Simulation summary

At the r2SCAN meta-GGA level, CuAsO$_4$ (C2/c) shows a calculated band-gap energy of 1.30 eV.
According to r2SCAN meta-GGA, LaY$_3$Mg$_6$ (P2$_1$/m) has an average Bader volume per La atom of 32.4 Å³, an average Bader volume per Y atom of 24.2 Å³ and an average Bader volume per Mg atom of 28.2 Å³.
At the r2SCAN meta-GGA level, CaY$_3$Ir (P2$_1$/m) shows a heat of formation of -0.43 eV per atom.
According to r2SCAN meta-GGA, Y$_3$Au$_2$Ga$_7$ (Cmmm) has a DOS at the Fermi level (SOC included) of 0.40 per eV per atom.